Computed values

harmonic transition-state theory on optB88-vdW//rev-vdW-DF2 gives the reaction RuHOF3* + H* → RuOF3* + H2* on the Ru(0001) surface (remark: the same calculation in rev-vdW-DF2 missed its lab check on barriers; further bonds break past the saddle) a log10 of the forward rate constant in s⁻¹ at 200 °C, per site at unit coverages of 5.1, a log10 of the forward rate constant in s⁻¹ at 300 °C, per site at unit coverages of 6.7, a log10 of the forward rate constant in s⁻¹ at 400 °C, per site at unit coverages of 7.9 and a log10 kb (s⁻¹ per site, unit coverages) at 300 °C of 8.0.
HSE06 hybrid DFT predicts that S interstitial migration in monoclinic ZnGaInO4 (P2/m, monoclinic) (with its cations ordered, path: the lowest for long-range travel along one line, charge +2) (remark: not checked against measurements) has a migration barrier Em of 1.46 eV.
r²SCAN+rVV10 predicts that the band of the Si-O stretch of OH bonded to Si (mixed with the bend of OH bonded to Si; the higher in wavenumber of 2 such; one mode per cell) at the reacting site before the step O-H* + O-SiH3* → (O)2SiH2* + H2 (earlier: SiH3(NiPr2) binds at O-H and loses NiPr2 as HNiPr2) on SiO2 (amorphous, surface OH: 4.1 nm⁻²) (computational cell 1.5 nm² in area) (remark: not checked against measurements; one small patch, and a learned potential made the glass) has an infrared band strength per cell for out-of-plane polarisation of 160 km/mol.
rev-vdW-DF2//r²SCAN+rVV10 gives the reaction [C5H9O2]* + MoO2Cl2 → Cl* + [C5H9O2]MoO2Cl at a full inhibitor layer of pivalic acid (bound by tBuCOOH + NH2* → C5H9O2* + NH3; 3.4 per nm²) on a-Si3N4 with 4.3 NH2/nm² and 4.3 NH/nm² (1.16 nm² of surface per supercell) (remark: not checked against measurements; its edge-sharing tetrahedra may be unusually reactive; one patch of a glass that a learned potential made; the slab has a lower form) a ΔE, separated reactants → separated products of 0.25 eV.
transition-state theory on ωB97M-V//r²SCAN+rVV10 predicts that the reaction [C4H4N]* + HfCl4 → Cl* + [C4H4N]HfCl3 at a full inhibitor layer of pyrrole (bound by pyrrole + OH* → C4H4N* + H2O; 3.3 per nm²), less one molecule per cell, on amorphous HfO2 with 6.7 OH per 100 Å² of surface (at a gas pressure of 10 Pa, in a 1.19 nm² simulation cell) (remark: not checked against measurements; from a constrained structure, not a true saddle; in the adsorbed product the ligand only bridges to the surface; one patch of a glass that a learned potential made; the products lie above the transition state; the separated products may be too high; with estimated vibrations) has a log10 of the site-normalized net reaction rate in s⁻¹ at 150 °C, with competing channels neglected of -7.9, a log10 of the site-normalized net reaction rate in s⁻¹ at 250 °C, with competing channels neglected of -2.8 and a log10 of the site-normalized net reaction rate in s⁻¹ at 350 °C, with competing channels neglected of 0.6.
DD-PBE0 on HSE06 geometries predicts that a Cr interstitial in Si (charge +1, spin 5/2, about Td symmetry, nucleus: Cr with 10 Si at 2.47 to 2.76 Å, part of the defect and with the most spin) (remark: not checked against measurements) has a nuclear quadrupole coupling e²qQ/h of ⁵³Cr of 0.00 MHz.
ωB97M-V//ωB97X-D3(BJ) predicts that the gas-phase dissociation In(vinyl)2⁻ → In(vinyl)⁻ + C2H3 (remark: not checked against measurements) has a ΔE_diss(0 K) of 2.78 eV.
GGA-PBEsol predicts that an ordered alloy with Ga substituting for 1 of 2 Al atoms in AlN (P63mc, hexagonal) (wurtzite phase, neutral AlGaN2 cell with P3m1 symmetry, Ga ordered in complete (0001) layers) has a mean lattice parameter ⟨a⟩ (host-cell basis) of 3.148 Å and a c_avg (host-cell basis) of 5.100 Å.
PBEsol on r²SCAN geometries gives the I2 stacking fault on (0001) in CdS (P63mc) (under 2% compressive biaxial strain in the plane) a −eΔφ across the fault, going toward the cation face (φ = electrostatic potential) of -0.042 eV.
GGA-PBEsol predicts that cubic AlRu (Pm-3m, cubic) ((110)[001] shear loading, all other σij = 0) (remark: the same calculation in r2SCAN missed its lab check; in r2SCAN an instability sets in before the peak) has an ideal shear strength τ_max (first peak of true stress vs. strain) of 18.6 GPa.
r2SCAN meta-GGA gives cubic TaN (Fm-3m, cubic) (under uniaxial tension along [111], all other stress components relaxed) (remark: in r2SCAN the structure is unstable, or nearly so, even before it's strained) a transverse strain along [1-10] at 30% tensile strain of -7.8 %, a transverse strain along [1-10] at 32.5% tensile strain of -8.0 %, a transverse strain along [1-10] at 35% tensile strain of -8.2 %, a transverse strain along [1-10] at 37.5% tensile strain of -8.2 %, a transverse strain along [1-10] at 40% tensile strain of -8.3 % and a transverse strain along [1-10] at 42.5% tensile strain of -8.4 %.
harmonic transition-state theory on r²SCAN+rVV10//rev-vdW-DF2 predicts that cyclo[CCH(O)CH2CH2CCHCH2CH]* + O* → cyclo[CCH(O)CH2CH2CCHCHCH]* + OH* on Rh(211) (remark: the same calculation in rev-vdW-DF2 missed its lab check on barriers; the slab's lower magnetic state isn't used) has a log10 of the forward rate constant in s⁻¹ at 200 °C, per site at unit coverages of -1.5, a log10 of the forward rate constant in s⁻¹ at 300 °C, per site at unit coverages of 1.0, a log10 of the forward rate constant in s⁻¹ at 400 °C, per site at unit coverages of 2.8 and a log10 kb (s⁻¹ per site, unit coverages) at 300 °C of -7.1.
r2SCAN meta-GGA predicts that interstitial Mg in amorphous Al2SiO5 (charge state q = 0, lowest-energy site per supercell, averaged over supercells) (remark: a learned potential made the glass) has a Bader charge on the Mg atom of 1.76 e and a total magnetization of 0 μ_B.
r2SCAN meta-GGA gives the CoSi2(111)/3C-SiC(111) coincidence interface (Si/Si termination) containing interstitial N (lowest-energy site, one solute atom per 1.10 nm², 9:13 surface unit cell match, twist angle 13.9°, SiC strain 1.5% and 1.5%) (remark: an idealized interface, with no sites tried inside the SiC) a nearest Si neighbor distance of the N solute of 1.77 Å, a nearest Co neighbor distance of the N solute of 2.03 Å, a QTAIM charge of the N solute of -2.16 e and a V_Vor(N solute) of 9.1 Å3.
GGA-PBEsol predicts that TiO2 in the rutile structure with Zr occupying 1 of the Ti sites in 8 formula units (epitaxial (110) film at +2% misfit strain, monoclinic Cm) (remark: not checked against measurements; for one orientation of the dopants) has a lowest optical phonon frequency at q = 0 (24-atom cell, no non-analytic correction) of 54 1/cm and a frequency of the hardest optical Γ mode in the 24-atom cell with no LO-TO correction of 792 1/cm.
r²SCAN+rVV10 gives tetragonal P42/nmc Hf0.5Zr0.5O2 with Pb substituting 3.12% of the cation sites and charge-compensating vacancies on 1.56% of the O sites (relaxed lattice parameters and positions (zero stress), one Zr16Hf15PbO63 SQS, no configurational averaging) (remark: this method missed its lab check) a relative energy with respect to the ferroelectric Pca2_1 phase of 47.4 meV per formula unit.
RPBE//rev-vdW-DF2 predicts that ZrBr4 (P2/c) (remark: has imaginary modes; on a k-mesh that can miss the band edges) has a calculated electronic band gap of 2.83 eV.
RPBE//r²SCAN+rVV10 predicts that the reaction MoO2Cl2 → MoO2Cl* + Cl* (dissociative adsorption) on clean wurtzite ZnO(10-10) surface (slab model with a 1.34 nm² lateral cell) (remark: r2SCAN+rVV10 missed its lab check on barriers; a lower path may exist) has an activation energy with respect to the adsorbed reactant of 0.40 eV, an energy of the transition state above the separated reactants of -0.60 eV and a reverse reaction barrier of 0.76 eV.
PBE0-D3(BJ)/SMD//B3LYP-D4 predicts that Si–N bond rupture upon HF attack on the silicon nitride model compound Si(NHSiH3)2(OH)-NHSiH3 in aqueous media (3 additional explicit water molecules, 1 M etchant, associative mechanism) (remark: this method missed its lab check) has a ΔGRC relative to isolated reactants (T = 25 °C) of 25.1 kJ mol⁻¹, a G_rel of the 1st TS (forming Si–F bond, 25 °C, zero at separated reactants) of 53.4 kJ mol⁻¹, a free energy of intermediate 1 (adduct) at 25 °C with respect to the separated reactants of 0.7 kJ mol⁻¹, a ΔG of the second intermediate vs. separated reactants (adduct, 25 °C) of 4.1 kJ mol⁻¹, a free energy of the second transition state (Si–N bond breaking) relative to the isolated reactants at 25 °C of 11.3 kJ mol⁻¹ and a G_rel of the product complex (25 °C, reference: infinitely separated reactants) of -23.5 kJ mol⁻¹.
rev-vdW-DF2 gives hexagonal Al5W (P6322, hexagonal) a volume per atom of 15.4 Å³/atom.
r²SCAN+rVV10 gives wurtzite ZnO with Li on 16.7% of the cation sites and B on 16.7% of the cation sites (stress-free, one quasi-random Zn32Li8B8O48 cell, uniform polarization reversal through the layered hexagonal structure) a V‡ per cation site of 20.50 Å3, an axial ratio c/a of the saddle-point configuration of 1.345 and a calculated electronic band gap (at the transition state) of 1.68 eV.
r²SCAN-D4/SMD//B3LYP-D4 predicts that the aqueous oxidation of the Si-Si bond of SiH3-SiH3 (a cluster model of silicon) by peracetic acid with HF (3 further explicit waters, etchant at 1 mol/L, its parts already together, one-step oxidation) (remark: this method missed its lab check) has a ΔGRC relative to isolated reactants (T = 25 °C) of 26.3 kJ mol⁻¹, a Gibbs energy of the transition state relative to the separated reactants (2 Si-O bonds form, Si-Si breaks, O-O breaks and 4 H transfers, 25 °C) of 79.4 kJ/mol and a G_rel of the product complex (25 °C, reference: infinitely separated reactants) of -463.6 kJ mol⁻¹.
r²SCAN+rVV10//rev-vdW-DF2 predicts that the reaction MoCl2* + H* → MoCl* + HCl* on the Mo(111) surface (remark: the same calculation in rev-vdW-DF2 missed its lab check; only an estimate, as no saddle converged; a reactant or product has no intact minimum) has an energy barrier measured from the isolated adsorbed reactants of 3.48 eV.
HSE06 on r²SCAN+rVV10 geometries predicts that a polar o-phase (Pca21) ZrO2 (001) film with 6 layers of metal ions and vacuum on both sides (polar c axis, 1 HF adsorbed on each surface per 27 Å² cell, surfaces labeled by the as-cut polarization) (remark: not checked against measurements; the film left that phase as it relaxed, and what it became depends on the search; sensitive to the arrangement of H) has an E_vac at the face with positive polarisation charge referenced to E_vac at the face with negative polarisation charge of -0.22 eV.